First-principles data

Calculations on Se replacing O (Se$_\text{O}$) in B1 zinc monoxide (1 in 27) with r2SCAN+D4 yield a substitution energy E$_{sub}$ of 4.51 eV.

With AM05, we obtain for Zn replacing As (Zn$_\text{As}$) in Sc$_{2}$CoAs (Amm2) (1 in 6) (remark: doubtful: it includes the strain energy of another functional's geometry) a substitution energy E$_{sub}$ of 2.33 eV.

With r2SCAN, we obtain for Hg replacing In (Hg$_\text{In}$) (site 1 of 2) in magnesium indium selenide (I$\bar{4}$) (1 in 10) a substitution energy E$_{sub}$ of 2.42 eV.

Calculations on P replacing O (P$_\text{O}$) (next to 2 Ca and 4 Sr) in ordered Sr$_{0.75}$Ca$_{0.25}$O (Cmmm) (1 in 16) with PBEsol yield a substitution energy E$_{sub}$ of 6.36 eV.

With r2SCAN, we obtain for N replacing C (N$_\text{C}$) in Mo$_{4}$InGeC$_{2}$ (P$\bar{6}$m2) (1 in 8) a substitution energy E$_{sub}$ of 0.09 eV.

With SCAN+rVV10, we obtain for Na substituting for Nb in LiNbO2 (P63/mmc) (1 in 8) (remark: doubtful: it includes the strain energy of another functional's geometry) a substitution energy E$_{sub}$ of 3.13 eV.

With r2SCAN+SOC, we obtain for Bi replacing Ge (Bi$_\text{Ge}$) (site 2 of 4) in SnGe$_{2}$Se$_{2}$Te (P3m1) (1 in 12) (remark: doubtful: it includes the strain energy of another functional's geometry) a substitution energy E$_{sub}$ of 0.40 eV.

With MACE-MPA-0 (machine-learned potential), we obtain for H substituting for O in antiperovskite Ba3SnO (Pm-3m) (1 in 8) a substitution energy E$_{sub}$ of 4.79 eV.

Calculations on Zn replacing Al (Zn$_\text{Al}$) (6-fold site) in Y$_{3}$Ag$_{2}$Al$_{7}$ (C2/m) (1 in 21) with LDA (remark: doubtful: it includes the strain energy of another functional's geometry) yield a substitution energy E$_{sub}$ of 0.23 eV.

Calculations on Fe replacing Mo (Fe$_\text{Mo}$) (site 2 of 2) in ZrWMo$_{2}$S$_{8}$ (P3m1) (1 in 8) with rVV10 yield a substitution energy E$_{sub}$ of 2.68 eV.

Calculations on Hf replacing Pt (Hf$_\text{Pt}$) (site 1 of 3) in platinous sulfide (P4$_{2}$/m) (1 in 16) with HSE06 (remark: doubtful: it includes the strain energy of another functional's geometry) yield a substitution energy E$_{sub}$ of -0.81 eV.

Calculations on Cd substituting for Ga in AgGaP2Se6 (P-31c) (1 in 4) with SevenNet-l3i5+D3(BJ) (machine-learned potential) yield a substitution energy E$_{sub}$ of 0.14 eV.

With LDA, we obtain for As replacing Te (As$_\text{Te}$) (site 2 of 5) in Ga$_{3}$AlSeTe$_{5}$ (Cm) (1 in 15) (remark: doubtful: it includes the strain energy of another functional's geometry) a substitution energy E$_{sub}$ of 0.51 eV.

Calculations on Ta replacing Zr (Ta$_\text{Zr}$) in MgZrAu$_{6}$ (C2/m) (1 in 4) with PET-OMat-S (machine-learned potential) yield a substitution energy E$_{sub}$ of 1.98 eV.

With PBEsol, we obtain for Sb replacing Bi (Sb$_\text{Bi}$) in Pt$_{5}$InBi (P4/mmm) (1 in 4) a substitution energy E$_{sub}$ of -0.85 eV.

Calculations on S replacing O (S$_\text{O}$) (next to 1 Ti) in Ba$_{3}$ZrTi$_{2}$O$_{9}$ (Amm2) (1 in 18) with r2SCAN yield a substitution energy E$_{sub}$ of 3.50 eV.